clean Mo(110) surface, reaction MoCl5 → MoCl4* + Cl* at a full inhibitor layer of acetone (bound by acetone → C3H5O* + ½ H2; 4.6 per nm²), 1.54 nm² surface unit cell, gas-phase pressure of 10 Pa by transition-state theory on r2SCAN+rVV10 (remark: not checked against measurements; each molecule is taken to wait as the bound ion; from a constrained structure, not a true saddle; the adsorbed precursor is ionized, so this holds only at about one per cell; the inhibitors move aside, over an unknown barrier; the product can fall back, so it assumes a further step that takes 1 s; with estimated vibrations) → common logarithm of the net per-site reaction rate in s⁻¹ at 250 °C, competition from other reactions ignored -1.8, common logarithm of the net per-site reaction rate in s⁻¹ at 400 °C, competition from other reactions ignored -1.9, common logarithm of the net per-site reaction rate in s⁻¹ at 550 °C, competition from other reactions ignored -3.7